Q: What does PBEsol give for tetragonal Sr₂HfTaO₆ (P4/mmm, no. 123) ((1,1) superlattice)?
A: The E_form is -3.22 eV/atom.

Q: What does PBE give for TiNbRu2 (P4/mmm)?
A: The E_form is -0.48 eV/atom.

Q: What does PBE give for AlInMnNi (P4mm) (1 + 1 superlattice)?
A: The E_form is -0.19 eV/atom.

Q: What does r²SCAN+rVV10 give for monoclinic ordered Sn₀.₂₅Ge₀.₇₅S₀.₅Te₀.₂₅Se₀.₂₅ (Pm, no. 6) ((1,1) superlattice) (remark: doubtful: it includes the strain energy of another functional's geometry)?
A: The E_form is -0.25 eV/atom.

Q: What does AM05 give for tetragonal Li₂SrTaNbO₇ (I4mm, no. 107) ((1,1) superlattice)?
A: The E_form is -2.80 eV/atom.

Q: What does PBEsol give for B4AsPSb2 (R3m) (1 + 1 superlattice)?
A: The E_form is 0.18 eV/atom.

Q: What does AM05 give for YScIn (P3m1) (4 + 4 superlattice) (remark: doubtful: it includes the strain energy of another functional's geometry)?
A: The E_form is -0.39 eV/atom.

Q: What does PBEsol give for trigonal ordered Cd₀.₂₅Hg₀.₂₅Zn₀.₅Te (P3m1, no. 156) ((2,2) superlattice)?
A: The E_form is -0.29 eV/atom.

Task: estimate the PBEsol result for monoclinic Ag₂InSn (P2/m, no. 10) ((1,1) superlattice).
Answer: E_form 0.02 eV/atom

Q: What does PBEsol give for orthorhombic RbCaYTe₃ (Cmcm, no. 63) (remark: doubtful: it includes the strain energy of another functional's geometry)?
A: The E_form is -1.27 eV/atom.

Task: estimate the PBE+D3 result for a two-dimensional crystal of SnZnSe₂.
Answer: E_form -0.36 eV/atom

Q: What does PBE give for BaSrZrSnO6 (P4mm) (1 + 1 superlattice) (remark: doubtful: it includes the strain energy of another functional's geometry)?
A: The E_form is -2.66 eV/atom.

Task: estimate the PBEsol result for AlSbO3 (Pm-3m).
Answer: E_form -1.94 eV/atom

Q: What does r²SCAN+rVV10 give for monoclinic HfSTe (C2/m, no. 12) (remark: doubtful: it includes the strain energy of another functional's geometry)?
A: The E_form is -1.40 eV/atom.

Q: What does r²SCAN+D3(BJ)-ATM give for rhombohedral ordered Sc₀.₂₅In₀.₅Ga₀.₂₅N (R-3m, no. 166) (remark: doubtful: it includes the strain energy of another functional's geometry)?
A: The E_form is -0.56 eV/atom.

Q: What does SevenNet-l3i5 (machine-learned potential) give for NaAgSe (P4/nmm) (1 + 1 superlattice)?
A: The E_form is -0.55 eV/atom.